Computed values

We ran PBEsol on V$_\text{Al}^{0}$ (site 6 of 6) in TaNb$_{2}$MoAl$_{12}$ (No. 47) (32-atom cell, from the pure elements) and found that its ΔE$_{f}$ is 2.19 eV. When W$_\text{Nb}^{0}$ in NbWSi$_{4}$ (No. 12) (36-atom cell, from the pure elements) is calculated with SevenNet-l3i5 (machine-learned potential), the ΔE$_{f}$ is 0.65 eV. We ran SevenNet-0 (machine-learned potential) on V$_\text{S}^{0}$ (3-fold site) in a sheet of nickel thiogallate (NiGa$_{2}$S$_{4}$) (28-atom cell, from the pure elements) and found that its ΔE$_{f}$ is 1.79 eV. When Ga$_\text{In}^{0}$ in InGaBAs$_{3}$ (No. 156) (24-atom cell, from the pure elements) is calculated with LDA (remark: doubtful: it includes the strain energy of another functional's geometry), the ΔE$_{f}$ is -0.36 eV. When a neutral H interstitial in CV2 (P-3m1) (under +2.25% of biaxial strain in the (0001) plane, 27-atom cell, C-rich) is calculated with PBEsol, the ΔE$_{f}$ is -0.81 eV. We ran PBEsol on V$_\text{As}^{0}$ (site 4 of 6) in Ga$_{5}$BAs$_{6}$ (No. 156) (48-atom cell, from the pure elements) and found that its ΔE$_{f}$ is 1.55 eV. When V$_\text{Hf}^{0}$ (site 1 of 2) in Hf$_{2}$Ti$_{2}$CN$_{3}$ (No. 25) (32-atom cell, from the pure elements) is calculated with MACE-MPA-0 (machine-learned potential), the ΔE$_{f}$ is 4.48 eV. When Ga$_\text{Sb}^{0}$ (site 3 of 3) in ordered In$_{0.8}$Ga$_{0.2}$As$_{0.4}$Sb$_{0.6}$ (No. 8) (30-atom cell, from the pure elements) is calculated with vdW-DF-cx (remark: doubtful: it includes the strain energy of another functional's geometry), the ΔE$_{f}$ is 1.04 eV. We ran LDA on Sn$_\text{Sb}^{0}$ in a sheet of SnScSbTe$_{4}$ (28-atom cell, from the pure elements) and found that its ΔE$_{f}$ is -0.29 eV. We ran LDA on V$_\text{Ge}^{0}$ (site 1 of 2) in ordered Ge$_{0.375}$Si$_{0.625}$ (No. 38) (under +4.5% of biaxial strain in the (001) plane, 32-atom cell, Ge-rich) (remark: doubtful: it includes the strain energy of another functional's geometry) and found that its ΔE$_{f}$ is 3.55 eV. We ran r2SCAN+rVV10 on Mo$_\text{S}^{0}$ (next to 3 Mo) in TiMoS$_{4}$ (No. 187) (24-atom cell, from the pure elements) (remark: doubtful: it includes the strain energy of another functional's geometry) and found that its ΔE$_{f}$ is 4.05 eV. When a neutral Mg vacancy in MgO (Fm-3m) (54-atom cell, Mg-rich) is calculated with MACE-MPA-0 (machine-learned potential), the ΔE$_{f}$ is 5.12 eV. We ran LDA on Sn$_\text{Ge}^{0}$ in GeSi$_{3}$C$_{3}$Sn (No. 156) (32-atom cell, from the pure elements) (remark: doubtful) and found that its ΔE$_{f}$ is 1.37 eV. We ran PBEsol on V$_\text{N}^{0}$ (next to 3 Al and 1 Ga) in ordered In$_{0.5}$Ga$_{0.25}$Al$_{0.25}$N (No. 156) (32-atom cell, from the pure elements) (remark: doubtful: it includes the strain energy of another functional's geometry) and found that its ΔE$_{f}$ is 4.55 eV. We ran SevenNet-0 (machine-learned potential) on a neutral As vacancy in ZrCuSiAs (P4/nmm) (32-atom cell, from the pure elements) and found that its ΔE$_{f}$ is 1.94 eV. We ran PBEsol on Ti$_\text{Hf}^{0}$ in HfTiCO (No. 160) (28-atom cell, from the pure elements) and found that its ΔE$_{f}$ is 0.01 eV.